AlB2-type NbB2 (P6/mmm, no. 191), La dopant on a Nb site (La_Nb), 1 out of 8; optB88-vdW (remark: doubtful: it includes the strain energy of another functional's geometry); ΔE_sub 3.0 eV
Ta2V3Ni (R-3m, no. 166), Mo dopant on a Ta site (Mo_Ta), 1 out of 8; HSE06 hybrid DFT; average DOS within approximately ±0.4 eV of the Fermi level 0.790 states/eV per atom